Computed values

Calculations on Ba3Sr4O7 in R-3m with r²SCAN yield an enthalpy of formation of -2.87 eV atom⁻¹.
Calculations on β-Al2TiO5 in Cmcm with HSE yield a smallest vertical energy difference, up to 5 eV, between the electron band and the next band near the conduction band edge in HSE06 of 0.07 eV.
Calculations on BrC2LaO6 in C2/c with r2SCAN+rVV10 yield a ρ_calc of 3.90 g/cm³, an energy relative to competing phases of 49 meV per atom and a cohesive energy (E_coh) of 5.69 eV atom⁻¹.
With r²SCAN, we obtain for a neutral Zn vacancy in Mg3S4Zn in Pmn2_1 (μ_Zn at the Zn-rich limit) an E_form of 5.01 eV.
With HSE, we obtain for Cu2GeS2Se in Cc a calculated min. direct gap of 1.09 eV and a bandgap calculated with spin–orbit coupling (SOC) of 1.08 eV.
With GGA-PBEsol, we obtain for C3Hf4N (01-18) in R-3m a work function of 3.43 eV.
Calculations on Sn2Te3Tl in P-3m1 with r²SCAN yield a ρ_calc of 6.93 g/cm³, an energy relative to competing phases of 9 meV per atom, a cohesive energy (E_coh) of 2.86 eV atom⁻¹ and a density of states at the Fermi energy of 0.54 per eV per atom.
With r²SCAN, we obtain for Ag16Cu8P7RuSe32 in P1 an enthalpy of formation of -0.16 eV atom⁻¹.